Calculated properties

When the gas-phase reaction of W(CO)₅ with HF giving the oxidative-addition product WHF(CO)₅ is calculated with ωB97X-D3(BJ) (remark: the path may end in a higher isomer of the product), the F-H distance (broken bond, in the product) is 3.59 Å, the F-H Mayer bond order (broken bond, in the product) is 0.03, the W-F distance (new bond in the product) is 2.02 Å, the W-F Mayer bond order (new bond in the product) is 0.75, the W-H distance (new bond in the product) is 1.73 Å and the W-H Mayer bond order (new bond in the product) is 0.65. When the reaction Cu(P(CH3)3)(acac)* → Cu(acac)* + P(CH3)3* on Al-terminated θ-CuAl2(001) precovered with 15.9 Al per nm² (1.83 nm² cell, acac: acetylacetonate) is calculated with harmonic transition-state theory on RPBE//rev-vdW-DF2 (remark: an adsorbed state may be short-lived; may be too fast, as any rise to the separated fragments isn't counted), the log10 of the forward rate constant in s⁻¹ (200 °C) is 13.0, the log10 of the forward rate constant in s⁻¹ (300 °C) is 13.1 and the log10 of the forward rate constant in s⁻¹ (400 °C) is 13.1. When an interstitial hydrogen atom paired with a nitrogen-on-oxygen substitution in hexagonal germanium dioxide (charge +1, spin 1/2, about C1 symmetry, nucleus: O with 2 Ge at 1.73 to 1.75 Å, 2.73 Å from the atom with the most spin) is calculated with PBEsol on HSE06 geometries, the isotropic ¹⁷O hyperfine coupling a is -6.33 MHz, the axial ¹⁷O hyperfine coupling b (A∥ = a + 2b) is -8.96 MHz, the quadrupole coupling eQVzz/h of ¹⁷O is -6.89 MHz and the net spin on the atom (in its Voronoi cell) is 0.054 electrons. We ran r²SCAN ΔSCF on HSE06 geometries on an O atom (bonded to 2 Si at 1.60 to 1.62 Å with an angle of 163°; 2.7 Å from the defect's centre; 3.8 Å into the amorphous SiO2 from the interface) at a Si dangling bond (backed by three O) with added CH3 (charge 0; 2.8 Å into the amorphous SiO2 from the interface) in a stack of SiO₂/Si(001) interface (remark: atoms' shifts narrowly missed their lab check; one small model of the interface) and found that its core-level O 1s binding-energy shift (relative to the same atom without the defect) is -0.20 eV. We ran RPBE on r²SCAN geometries on an interstitial cadmium atom in cubic HfN (hafnium nitride) (space group No. 225) (remark: not checked against measurements; it pushes an atom of N off its site) and found that its solution energy (against bulk Cd) is 11.81 eV. We ran r²SCAN+rVV10 on the band of the skeletal bend at N bonded to two C and two Ru (mixed with the antisymmetric Ru-N stretch of N bonded to two C and two Ru; the 2nd highest in wavenumber of 3 such; one mode per cell) at the reacting site before the step NMe2* → NMe* + CH3* (earlier: NMe2 is adsorbed alone) on pristine Ru(0001) slab (slab model with a cell area of 1.0 nm²) (remark: not checked against measurements) and found that its infrared intensity (per cell, field normal to the surface) is 0.0 km/mol. We ran HSE on a ruthenium-on-lead substitution in tetragonal lead titanate (space group No. 99) and found that its zero phonon line (hole capture at charge 0) is 1.57 eV, its relaxation energy (hole capture at charge 0) is 1.01 eV, its mean phonon energy (hole capture at charge 0) is 69 meV, its lower bound on the Huang Rhys factor (hole capture at charge 0) is 14.7 and its classical barrier to nonradiative capture (hole capture at charge 0) is 0.08 eV. When the reaction Ge2H6(g) → Ge2H5* + H* (dissociative adsorption) at facing atoms of two dimer rows (bare Si and bare Si) on clean Si(001)-2×1 (2.36 nm² cell) is calculated with r²SCAN+rVV10 (remark: not checked against measurements; a state with two lone dangling bonds may have a lower, spin-polarized form), the reaction energy (from the separated reactants to the product) is -2.63 eV. We ran r²SCAN+rVV10 on a single Mn adatom on Ta(100) (remark: this method missed its lab check on metal adatoms; functionals disagree on its spin) and found that its adsorption energy from the free atom (negative if bound) is -3.351 eV. When an adsorbed copper cluster of 5 atoms on clean InP(110) is calculated with r²SCAN+rVV10 (remark: this method missed its lab check; reactions weren't searched for, so a lower one may exist), the energy of a form that breaks surface bonds, relative to the lowest intact form is -1.81 eV. When a Zn atom (neighbours O at 1.92, 1.93, 2.03 and 2.06 Å; nearest metal In at 3.12 Å) in amorphous In-Zn-O with In:Zn = 1:1 (quenched structure 7, no defects) is calculated with r²SCAN ΔSCF (remark: not checked against measurements; a learned potential made the glass), the core-level Zn 2p binding-energy shift (relative to its element's mean in the defect-free film) is -0.07 eV. When the first transition state for hydrolysis of the Si-O bond of the SiO₂ cluster model Si(OH)₃-OSi(OH)₃ in aqueous solution (6 further explicit waters, in pure water, associative path; at this point: Si-O forms) is calculated with B3LYP-D4/C-PCM, the Si-O distance (bond to the leaving group) is 1.637 Å, the magnitude of the imaginary frequency is 96 cm-1, the Si-O distance (forming bond) is 2.187 Å and the angle between the forming bond and the bond to the leaving group is 85 degrees. We ran r²SCAN on polar orthorhombic (Pca21) Hf₀.₅Zr₀.₅O₂ with Y on 9.38% of the cation sites and V on 9.38% of the cation sites (fully relaxed Hf₁₃Zr₁₃Y₃V₃O₆₄ supercell, one special quasi-random structure) (remark: not checked against measurements; the polar phase is strongly distorted; uncertain, as one strain is very soft) and found that its Hill bulk modulus is 159 GPa and its Hill shear modulus is 52 GPa. We ran r²SCAN+rVV10 on Mg(η5-C5H5)2 on clean aluminum (111) (molecularly adsorbed at 0.91 per nm²) and found that its deformation energy of the surface is 0.00 eV, its deformation energy of the adsorbate is 0.00 eV, its interaction energy of the deformed adsorbate and surface is -0.56 eV and its nonlocal dispersion term of the adsorption energy is -0.33 eV. We ran TASK on r²SCAN geometries on Zn2SnO4 (P4122) with Sb on 6.25% of the Zn sites (1.5×10²¹ cm⁻³) (periodic array of neutral dopants, site beside 4 O, at the undoped r2SCAN lattice, site symmetry 2, no spin-orbit coupling) (remark: the same calculation in HSE06 missed its lab check) and found that its theoretical change in the band gap (undoped host with as many electrons in jellium) is -0.055 eV, its rise of the absorption edge (undoped host with as many electrons in jellium) is 1.244 eV, its optical effective mass (undoped host with as many electrons in jellium) is 0.481 m_e and its unscreened plasma energy (undoped host with as many electrons in jellium) is 2.10 eV. When a zirconium-on-scandium substitution paired with an aluminum-on-scandium substitution in cubic scandium oxide (space group No. 206) (lowest-energy configuration for each charge state) is calculated with r²SCAN (remark: its two charges lie on unlike sites or axes; not checked against measurements), the transition level above valence band (+1/0) is 4.25 eV, the pressure coefficient of the transition level's height above the valence band (+1/0) is 9 meV/GPa and the pressure coefficient of the transition level's depth below the conduction band (+1/0) is -1 meV/GPa. When an O atom (bonded to 1 Ga and 3 Zn at 1.88 to 2.10 Å) in amorphous Ga-Zn-O with Ga:Zn = 1:1 (quenched structure 4, no defects) is calculated with r²SCAN (remark: such values missed their lab check; a learned potential made the glass), the quadrupole coupling C_Q of ¹⁷O is 1.97 MHz and the field-gradient asymmetry η is 0.41. We ran LDA on bilayer MoSSe at the midpoint between AbA/BcB and AbA/CaC stacking (bottom layer Se-Mo-S, top layer S-Mo-Se, read upward) (compressed along the stacking direction at 4 GPa, stacking written bottom first, anions in caps) (remark: not checked against measurements) and found that its energy (enthalpy) relative to AbA BcB stacking is 47.68 meV per unit cell and its interlayer spacing between the facing atomic planes is 2.671 Å. We ran r²SCAN+rVV10 on an orthorhombic (Pca2_1) HfO₂(001) ferroelectric capacitor with W(110) electrodes at zero bias (10 cation layers thick, bcc W electrodes strained to the film, abrupt single-domain model, P relative to cubic fluorite, layers numbered from the interface P points away from) (remark: not checked against measurements) and found that its density of states at the Fermi level in cation plane 7 is 5.7e-05 per eV per cation, its density of states at the Fermi level in cation plane 8 is 0.00069 per eV per cation, its density of states at the Fermi level in cation plane 9 is 0.0091 per eV per cation and its density of states at the Fermi level in cation plane 10 is 0.25 per eV per cation. We ran r²SCAN with half a core hole on an O atom (neighbours Zn at 1.97 Å (which has 4 O), Zn at 2.04 Å (4 O), Zn at 2.11 Å (4 O), In at 2.11 Å (5 O)) in amorphous In-Zn-O with In:Zn = 1:5 (non-defective cell, melt-quench realization 2, spectrum broadened by 1 eV, photon energies calibrated using the experimental ZnO peak) (remark: not checked against measurements; a learned potential made the glass) and found that its peak cross-section of the O K-edge absorption (1st of 3 peaks) is 1.03 Mb, its peak cross-section of the O K-edge absorption (2nd of 3 peaks) is 1.37 Mb and its peak cross-section of the O K-edge absorption (3rd of 3 peaks) is 0.52 Mb. When *H₂O → *OH + *H on N(CH₃)₂*-precovered Mo(321), 3.6 N(CH₃)₂* nm⁻² (periodic surface cell of 1.11 square nanometres) is calculated with RPBE//rev-vdW-DF2 (remark: any barrier to entering the layer is left out), the energy of the transition state relative to the gas-phase reactant is 0.53 eV. We ran LDA on r²SCAN+rVV10 geometries on a ferroelectric o-phase (Pca21) Hf₀.₅Zr₀.₅O₂ (001) layer between two grounded Ti-terminated TiN (111) contacts (8 cation planes thick, ordered alloy, rock-salt TiN strained to fit the film, abrupt single-domain model, polarization counted from cubic fluorite, with Sc in place of all the outermost cations and 1/2 O removed for each outermost cation at its top interface, polarized away from the top interface) (remark: not checked against measurements; the film became distorted at an interface) and found that its out-of-plane electric field in the film (negative if it opposes the polarization) is -8.4 MV/cm. We ran GGA-PBEsol on the band of the Al-O stretch of OH bonded to two Al (mixed with the symmetric Mo-F stretch of F bonded to Mo; 3 modes per cell) at the reacting site after the step O-H* + MoF6 → O-MoF5* + HF on hydroxyl-covered (0001) face of alpha-Al₂O₃ with 15.3 bridged OH groups/nm² (slab model with a cell area of 1.4 nm²) (remark: such values missed their lab check in r2SCAN+rVV10; the product may have lower forms; less sure, as it couples to atoms that were held) and found that its harmonic wavenumber (intensity-weighted mean) is 681 cm-1. We ran TASK on r²SCAN geometries on Nb_Ge-doped rutile-type GeO₂ (P42/mnm) at 2.08% Ge-site occupancy (7.5×10^20 cm^-3) (neutral dopants arranged periodically, fixed undoped r2SCAN cell, without spin-orbit interaction) (remark: not checked against measurements) and found that its mean energy of the minority-spin Nb d level in the conduction band (above the valence band edge) is 5.15 eV, its bottom of the minority-spin Nb d level in the conduction band (above the valence band edge) is 4.85 eV, its top of the minority-spin Nb d level in the conduction band (above the valence band edge) is 5.44 eV, its filling of the minority-spin Nb d level in the conduction band is 0.0 % and its share on Nb of the minority-spin Nb d level in the conduction band is 66 %. When substitutional W on the Ni site at the 1/2⟨110⟩ edge dislocation in cubic Ni (nickel) (space group No. 225) (dislocation with b = 1/2⟨110⟩ lying along ⟨112⟩ in the (111) slip plane, defect–image distance 8.7 Å along the line) is calculated with RPBE, the distance from W to its nearest atom (at the core) is 2.50 Å, the Löwdin charge of W (at the core) is -0.09 e, the Hirshfeld moment of W (at the core) is 0.16 μB, the distance of its best site from the core's centre is 4.2 Å and the excess Voronoi volume of its best site in the clean core is 4.5 %. When vacancy-compensated K-doped Hf₀.₅Zr₀.₅O₂ (monoclinic, P21/c) with 6.25% K on cation sites and 4.69% vacancies on O sites (fully relaxed Hf₁₅Zr₁₅K₂O₆₁ supercell, one special quasi-random structure) is calculated with r²SCAN+rVV10, the effective coordination number of O is 3.3 and the mean bond length of O is 2.127 Å. We ran LAK on r²SCAN geometries on the nearest metal to an H on metal at interstitial H (charge -1) in amorphous In-Ga-O with In:Ga = 1:5 (remark: such values missed their lab check; a learned potential made the glass; some sites include a lasting rearrangement of the glass; most sites probably have a lower form) and found that its size of the quadrupole coupling C_Q of ⁷¹Ga (mean over 29 sites where that is Ga) is 22.9 MHz, its size of the quadrupole coupling C_Q of ⁷¹Ga (lowest of 29 sites where that is Ga) is 6.3 MHz, its size of the quadrupole coupling C_Q of ⁷¹Ga (highest of 29 sites where that is Ga) is 36.2 MHz, its scatter (1σ) of the size of the quadrupole coupling C_Q of ⁷¹Ga (over 29 sites where that is Ga) is 9.8 MHz, its size of the quadrupole coupling C_Q of ⁷¹Ga (mean over the 14 sites where it's bonded to 3 O and 1 H) is 25.6 MHz and its size of the quadrupole coupling C_Q of ⁷¹Ga (mean over the 11 sites where it's bonded to 4 O and 1 H) is 21.9 MHz. We ran DD-r²SCAN on a palladium-on-tin substitution in rutile tin dioxide (spin-polarized, total moment 0 μB at charge state 0 and 1 μB at charge state -1) and found that its transition level above valence band (0/-1) is 3.16 eV and its transition level below conduction band (0/-1) is 0.83 eV. We ran HSE on a titanium-on-magnesium substitution paired with a nitrogen-on-oxygen substitution in MgO (magnesium oxide) (charge 0, spin 1/2, about C4v symmetry, nucleus: N with 1 Ti at 1.89 Å and 5 Mg at 2.12 to 2.16 Å, part of the defect, 1.89 Å from the atom with the most spin) and found that its net p spin on the atom (in its PAW sphere) is -0.027 electrons. We ran ωB97M-V/C-PCM//B3LYP-D4 on aqueous-phase acidic hydrolysis of the silicon–nitrogen bond by H₃O⁺ in silicon nitride modeled as the Si(OH)₃-NHSiH₃ cluster (no additional explicit waters, 1 M etchant, associative pathway) (remark: this method missed its lab check; the change with temperature is unreliable; with so few waters the barrier may be far off; ωB97M-V's Si-N barriers are far below those from measured etch rates) and found that its log10 of the Eyring rate per bond in s⁻¹ (80 °C, 1 mol/L of etchant) is 4.2 and its log10 of the Eyring rate per bond in s⁻¹ (160 °C, 1 mol/L of etchant) is 5.8. We ran HSE on a regular Si atom (as a self-trapping site) near the interface of SiO2 on Si3N4 (5.4 Å from interface 1 in a-Si₃N₄, coordinated by 4 N) (remark: one site in one model; shallow levels aren't counted; the carrier is trapped on other atoms nearby) and found that its stable charge with the Fermi level at the VBM of amorphous Si3N4 is 0.00 e and its stable charge with the Fermi level at the CBM of amorphous Si3N4 is -2 e. We ran r²SCAN+rVV10 on a zb-Al₀.₆₇Sc₀.₃₃N supercell whose cation sublattice is 8.33% hafnium and whose anion sublattice is 8.33% carbon (fully relaxed Al₂₈Sc₁₆Hf₄C₄N₄₄ supercell, one special quasi-random structure) (remark: not checked against measurements) and found that its lattice constant a is 4.592 Å.